Simulation summary

crystal & space group & functional & theoretical energy band gap [eV] \\
\hline
ordered Mg0.75Zn0.25O & Pmmm & r2SCAN & 3.76 \\